| crystal | space group | method | N(EF) [per eV per atom] |
|---|---|---|---|
| hexagonal Ta2Si | P-62m | DFT (r2SCAN) | 0.956 |